DFT results

Y₈SbAs₃Te₄ [R3̄m], point defect Sb(As) (q = 0), supercell of 32 atoms
functional: r2SCAN
electronic DOS in a window of about ±0.4 eV centered on the Fermi energy: 0.365 states/eV per atom

Sn₄Cd₂Te₅S [Cmmm]
functional: PET-OMat-S (machine-learned potential)
Debye temperature derived from elastic moduli: 182.4 K

IrPtGe₂(001) [P2₁/m], 18.6 Å thick
functional: r2SCAN
surface energy per unit area: 1.59 J/m^2

Ca₂SnO₄ [Pbam], point defect Y(Sn), 1-in-4 replacement
functional: r2SCAN+D3(BJ)
net spin magnetic moment per cell: 0.999 Bohr magnetons
maximum site-projected spin moment: 0.324 Bohr magnetons

MgLa₂Sn₈ [P4/mmm], point defect v(Sn) (q = 0) (site 2 of 3), 33-atom supercell, referenced to the pure elements
functional: PBEsol
remark: doubtful
ΔE_f: 1.16 eV

Ba2IrPdIn4 [Amm2]
functional: r2SCAN
cell parameter a: 8.090 Å
lattice constant b: 4.529 Å
lattice parameter c: 11.67 Å
density: 8.018 g/cm³
average nearest-neighbor distance: 2.886 Å
min. internuclear distance: 2.790 Å

Hf3TiN4 [P4/mmm], neutral N vacancy (next to 2 Hf and 4 Ti), 32-atom cell
functional: HSE06
electronic DOS in a window of about ±0.4 eV centered on the Fermi energy: 0.279 states/eV per atom

Sc₂RuNi [Fm3̄m], point defect Ni(Ru) (q = 0), 32-atom supercell, referenced to the pure elements
functional: PET-OMat-S (machine-learned potential)
ΔE_f: 0.16 eV

Al5NP3As [Imm2]
functional: r2SCAN
remark: doubtful
effective mass of electrons: 0.35 m0

ScAg₈Zn₂, (110)-oriented film, ≈8-Å-thick layer with the outermost Ag substituted by Cu, indices in the ordered crystal's lattice basis
functional: PBEsol
electron work function: 4.47 eV

NbVW2 [F-43m]
functional: r2SCAN+SOC
electronic DOS in a window of about ±0.4 eV centered on the Fermi energy: 0.865 states/eV per atom

HfZrSeTe₃ [Cm], point defect As(Te) (site 2 of 3), 1-in-18 replacement
functional: HSE06+D3(BJ)
electronic DOS in a window of about ±0.4 eV centered on the Fermi energy: 0.134 states/eV per atom

SrSnF₆ [P312], point defect Liᵢ (q = 0), 24-atom supercell, referenced to the pure elements
functional: optB86b-vdW
remark: doubtful: it includes the strain energy of another functional's geometry
ΔE_f: -1.78 eV

Cd₂SnGeAs₄(100) [I4̄], 9.0 Å thick
functional: PBEsol
surface energy per unit area: 0.63 J/m^2

TiCu₄(100) [Pnma], 8.9 Å thick
functional: HSE06
calculated VBM–CBM gap: 0.00 eV

Hf2ZrS2Se4 [C2/m], sheet, 2 layers
functional: HSE06+D3
cleavage energy E_cl: 0.25 J/m^2

ordered WSe₀.₅Te₁.₅, two-dimensional structure
functional: r2SCAN
electronic DOS in a window of about ±0.4 eV centered on the Fermi energy: 0.186 states/eV per atom

PdCo₂NiGe₂ [P3m1]
functional: PBEsol+DMFT
largest long-lived d-shell local moment in the paramagnetic state: 0.317 Bohr magnetons
largest instantaneous d-shell magnetic moment: 1.443 Bohr magnetons
m*/m_band: 1.524

LiAuS₂(100) [C2/m], 13.4 Å thick
functional: HSE06
surface energy per unit area: 0.16 J/m^2

Sc₅Co(100) [C2/m], 15.2 Å thick
functional: r2SCAN+rVV10
electronic DOS in a window of about ±0.2 eV centered on the Fermi energy: 1.263 states/eV per atom

ScNi2Ge3 [I4/mmm]
functional: r2SCAN
E_f: -0.50 eV atom⁻¹

Hf3ZrC2Sn2 [P3m1], neutral C vacancy (next to 6 Hf), 32-atom cell, from the pure elements
functional: r2SCAN
ΔE_f: 3.55 eV

ZrIrAs [P31m], neutral As vacancy (next to 3 Ir and 6 Zr), 27-atom cell
functional: r2SCAN+rVV10
electronic DOS in a window of about ±0.4 eV centered on the Fermi energy: 0.539 states/eV per atom

La₈As₅S₃ [R3̄m]
functional: PBEsol
C33: 113.1 GPa
C44: 63.99 GPa
Poisson's ratio from the Hill-averaged bulk and shear moduli: 0.260
polycrystalline longitudinal elastic wave velocity v_l: 4.735 km s⁻¹
polycrystalline shear wave velocity: 2.698 km s⁻¹
Debye temperature derived from elastic moduli: 297.5 K

IrRh₃ [Pmmm], point defect v(Ir) (q = 0), supercell of 32 atoms
functional: r2SCAN
mean outward NN displacement Δr around the defect: -0.022 Å
maximum atomic displacement in the host lattice: 0.033 Å

Cu2O3 [Cmmm], neutral Cu vacancy (site 2 of 3), 30-atom cell
functional: HSEsol
net spin magnetic moment per cell: 11 Bohr magnetons
maximum site-projected spin moment: 1.051 Bohr magnetons

YScAsSe [R3m], point defect v(Sc) (q = 0), supercell of 28 atoms
functional: HSE06
electronic DOS in a window of about ±0.4 eV centered on the Fermi energy: 0.373 states/eV per atom

InAl₃As₂Sb₂(112̄0) [P3m1], 10.6 Å thick
functional: PBEsol
ionization potential (IP): 4.83 eV

SnPtSe₄ [P3̄m1], point defect W(Sn), 1-in-4 replacement
functional: r2SCAN
electronic DOS in a window of about ±0.4 eV centered on the Fermi energy: 0.288 states/eV per atom

Al₂NP [Pmn2₁], point defect Hᵢ (q = 0), supercell of 32 atoms
functional: r2SCAN+rVV10
remark: doubtful: the moment doesn't fit the electron count, so bands are partly filled on this k-mesh
net spin magnetic moment per cell: 0.556 Bohr magnetons
maximum site-projected spin moment: 0.063 Bohr magnetons

YScZnIn [F-43m], (110) surface, 5.0 Å film
functional: r2SCAN
electronic DOS in a window of about ±0.2 eV centered on the Fermi energy: 1.288 states/eV per atom

ordered CdSe₀.₆₂₅Te₀.₃₇₅ [Pm], point defect P(Se) (site 1 of 5), 1-in-10 replacement
functional: HSE06
calculated width of the largest electronic gap close to E_F: 1.109 eV
calculated HOMO-LUMO energy gap ΔE_HL: 0.000 eV